Computed values

| compound | symmetry | functional | result |
|---|---|---|---|
| Ba1 S4 Sr3 | P4/mmm | DFT (LDA) | elastic stiffness c13 18.83 GPa; elastic stiffness c33 130.3 GPa; elastic stiffness c44 23.73 GPa; ν (Hill average) 0.250; polycrystalline P-wave velocity 4.987 km/s; v_t (polycrystal) 2.879 km/s |
| Br3 H2 I1 Sc2 | P3m1 | DFT (LDA) | elastic stiffness c13 10.38 GPa; elastic stiffness c33 41.90 GPa; elastic stiffness c44 8.79 GPa; ν (Hill average) 0.251 |
| Cd4 S1 Se2 Te1 | P-4m2 | PBEsol+D3(BJ)-ATM | elastic stiffness c13 49.80 GPa; elastic stiffness c33 63.29 GPa; elastic stiffness c44 20.72 GPa; ν (Hill average) 0.380; polycrystalline P-wave velocity 3.616 km/s; v_t (polycrystal) 1.594 km/s |
| MgCuZn2 | I4/mmm | DFT-PBEsol | elastic stiffness c13 79.64 GPa; elastic stiffness c33 93.52 GPa; elastic stiffness c44 49.69 GPa; polarization-averaged intraband plasma energy 7.585 eV; in-plane Drude plasma frequency 8.065 eV; free-carrier plasma energy in the c direction 6.519 eV |
| SrHfP2 | R-3m | DFT-PBEsol | elastic stiffness c13 56.37 GPa; elastic stiffness c33 149.9 GPa; elastic stiffness c44 71.03 GPa; polarization-averaged intraband plasma energy 2.565 eV; in-plane Drude plasma frequency 2.697 eV; free-carrier plasma energy in the c direction 2.279 eV |
| Cs3KS2 | P-4m2 | DFT-PBEsol | elastic stiffness c13 10.04 GPa; elastic stiffness c33 28.92 GPa; elastic stiffness c44 4.01 GPa; ν (Hill average) 0.340; polycrystalline P-wave velocity 2.667 km/s; v_t (polycrystal) 1.312 km/s |
| B1 O4 V1 | I41/amd | DFT (r2SCAN) | elastic stiffness c13 180.2 GPa; elastic stiffness c33 676.4 GPa; elastic stiffness c44 190.4 GPa; ν (Hill average) 0.235; polycrystalline P-wave velocity 10.93 km/s; v_t (polycrystal) 6.432 km/s |
| TaAuPtNi | I-4m2 | DFT-PBEsol | elastic stiffness c13 200.4 GPa; elastic stiffness c33 357.6 GPa; elastic stiffness c44 114.2 GPa; polarization-averaged intraband plasma energy 3.406 eV; in-plane Drude plasma frequency 3.816 eV; free-carrier plasma energy in the c direction 2.383 eV |
| Be1 Cd2 S4 Zn1 | R3m | DFT-PBEsol | elastic stiffness c13 49.10 GPa; elastic stiffness c33 145.9 GPa; elastic stiffness c44 20.20 GPa; ν (Hill average) 0.345; polycrystalline P-wave velocity 4.833 km/s; v_t (polycrystal) 2.349 km/s |
| As2 Co1 Hf1 Sr1 | I-4m2 | DFT-PBEsol | elastic stiffness c13 47.58 GPa; elastic stiffness c33 93.82 GPa; elastic stiffness c44 25.82 GPa; highest spin moment of any atom 1.040 μ_B; ν (Hill average) 0.321; polycrystalline P-wave velocity 3.789 km/s |
| CaScSe2 | P4/mmm | DFT-PBEsol | elastic stiffness c13 17.49 GPa; elastic stiffness c33 169.1 GPa; elastic stiffness c44 32.19 GPa; ν (Hill average) 0.234; polycrystalline P-wave velocity 5.296 km/s; v_t (polycrystal) 3.121 km/s |
| Co1 Cu1 Ni1 | P4mm | DFT-PBEsol | elastic stiffness c13 169.5 GPa; elastic stiffness c33 271.9 GPa; elastic stiffness c44 131.2 GPa; highest spin moment of any atom 1.685 μ_B; ν (Hill average) 0.315; polycrystalline P-wave velocity 5.914 km/s |